rev-vdW-DF2 gives Pb5SSe2Te2 in I4mm a m_e* of 0.30 m0.